Simulation summary

YRh5 on Ge(110) by r2SCAN with HSE06 band edges (remark: this method failed its lab check) -> n-type Schottky barrier height 0.53 eV, p-type Schottky barrier height 0.13 eV
Ni(001)/YAlO3(100) (orthorhombic perovskite type) by r2SCAN+rVV10 with HSE06 band edges -> n-type Schottky barrier height 3.09 eV
P63/mmc WB2(0001) on Cmcm KCuO2(110) by r2SCAN+rVV10 with HSE06 band edges (remark: this method failed a lab check: a barrier's change between two metals on one substrate) -> n-type Schottky barrier height 0.47 eV, p-type Schottky barrier height 2.47 eV
MAX-phase V2GaC(0001) on a rhombohedral CuGaO2(11-20) substrate by r2SCAN+rVV10 with HSE06 band edges (remark: this method failed a lab check: a barrier's change between two metals on one substrate) -> n-type Schottky barrier height 0.84 eV, p-type Schottky barrier height 1.60 eV